Task: estimate the DFT (PBEsol) result for the band of the O-H stretch of hydrogen-bonded OH bonded to Hf and Si (one mode per cell) at the reacting site before the step O-H* + O-Hf(OH)3* → (O)2Hf(OH)2* + H2O (earlier: HfCl4 binds at O-H and loses Cl as HCl, then H2O replaces the grafted group's Cl with OH, releasing HCl (three times)) on a-SiO2 (4.1 OH/nm²) (1.5 nm² supercell) (remark: such values missed their lab check in r2SCAN+rVV10; one small patch, and a learned potential made the glass).
Answer: harmonic frequency ω 3289 cm-1